MgCu2F12 (P-4m2) (P = 0.5 GPa) was studied in optB88-vdW (remark: doubtful: the gap is so narrow that the bands may be inverted), where its hole effective mass (harmonic mean over directions) equals 1.985 mₑ.
KHBr2 (I4/mcm) ([001]–[100] shear strain: +3%) was studied in optB88-vdW, where its hole effective mass (harmonic mean over directions) equals 0.983 mₑ, its E_strain equals 0.417 meV per atom and its shear stress σs equals 0.171 GPa.
Within r2SCAN+D3(BJ), LaFCl2 (R3m) (under uniaxial strain of +1% in the [1-100] direction) is found to have a hole effective mass (harmonic mean over directions) of 1.135 mₑ, an E_strain of 0.565 meV per atom and a uniaxial stress (tension positive) of 0.799 GPa.
Within PBEsol, ordered Ga0.2Al0.8As (I-4m2) (+2% strain along [110], no Poisson relaxation) is found to have a hole effective mass (harmonic mean over directions) of 0.197 mₑ, an E_strain of 2.973 meV per atom and a uniaxial stress (tension positive) of 2.126 GPa.
Li3AuTe2 (I4132) was studied in PBEsol (remark: doubtful), where its hole effective mass (harmonic mean over directions) equals 0.875 mₑ.
Within PBEsol, Pb2OF2 (P42/nmc) (on the lattice of Sn2OF2) is found to have a hole effective mass (harmonic mean over directions) of 1.670 mₑ.
FeSbTe (P21/c) was studied in WC, where its hole effective mass (harmonic mean over directions) equals 1.001 mₑ.
Ca3SiN3 (R-3) (lattice fixed to that of Sr3SiN3) was studied in SCAN, where its hole effective mass (harmonic mean over directions) equals 0.764 mₑ.
Within PBEsol, pyrochlore La2Zr2O7 (ε_biax = +1% in the (001) plane) is found to have a hole effective mass (harmonic mean over directions) of 0.808 mₑ, an E_strain of 2.589 meV per atom and an avg. in-plane stress (+ = tension) of 2.921 GPa.
ordered In0.5Ga0.5P (P3m1) (ε_biax = +1.5% in the (0001) plane) was studied in GLLB-SC, where its hole effective mass (harmonic mean over directions) equals 0.265 mₑ.
Within r2SCAN, ordered Ga0.2Al0.8P (I-4m2) is found to have a hole effective mass (harmonic mean over directions) of 0.340 mₑ, a G_Hill of 53.13 GPa, a VRH Young's modulus of 133.3 GPa, an elastic constant C11 of 171.4 GPa and an elastic constant C12 of 34.01 GPa.
Within r2SCAN, SnSi5N8 (F-43m) is found to have a hole effective mass (harmonic mean over directions) of 0.868 mₑ, a G_Hill of 195.5 GPa, a VRH Young's modulus of 477.9 GPa, an elastic constant C11 of 442.6 GPa and an elastic constant C12 of 208.9 GPa.
AuBGeS4 (I-4) was studied in MS0, where its hole effective mass (harmonic mean over directions) equals 1.371 mₑ.
Mo3Se2S2Te2 (Cm) (at 1.5 GPa) was studied in r2SCAN+SOC, where its hole effective mass (harmonic mean over directions) equals 0.905 mₑ.
Within r2SCAN+D3(BJ), C20H17ClN2O4 (P1) (P = 4 GPa) (remark: doubtful) is found to have a hole effective mass (harmonic mean over directions) of 2.319 mₑ.
C10H12N4O5Te (P1) was studied in LDA (remark: doubtful), where its hole effective mass (harmonic mean over directions) equals 3.781 mₑ.
Within PBEsol, Na9PTe3 (Pm-3m) (remark: doubtful) is found to have a hole effective mass (harmonic mean over directions) of 1.052 mₑ.
Ba2TiSnO6 (P4/mmm) was studied in PBEsol+U (remark: doubtful), where its hole effective mass (harmonic mean over directions) equals 1.093 mₑ.
CoRh3P4S4 (R3) was studied in rSCAN, where its hole effective mass (harmonic mean over directions) equals 0.454 mₑ.
PoBiBr (P3m1) (under uniaxial strain of +1% in the [11-20] direction) was studied in r2SCAN+D3(BJ), where its hole effective mass (harmonic mean over directions) equals 0.844 mₑ, its median ħω of optical transitions equals 3.324 eV, its E_strain equals 0.401 meV per atom and its uniaxial stress (tension positive) equals 0.388 GPa.
ordered In0.25Al0.75P0.75Sb0.25 (Pmm2) (under uniaxial strain of +2% in the [001] direction) was studied in r2SCAN (remark: doubtful), where its hole effective mass (harmonic mean over directions) equals 0.388 mₑ.
Within MS1, MgAg2SnS4 (I-42m) is found to have a hole effective mass (harmonic mean over directions) of 0.477 mₑ.
CsK2TlCl4 (P2/m) (+1.5% biaxial strain parallel to (010), zero out-of-plane strain) was studied in LDA, where its hole effective mass (harmonic mean over directions) equals 1.468 mₑ, its E_strain equals 1.556 meV per atom and its avg. in-plane stress (+ = tension) equals 0.769 GPa.
MgHg2Be2Te5 (I-4m2) was studied in r2SCAN, where its hole effective mass (harmonic mean over directions) equals 0.252 mₑ.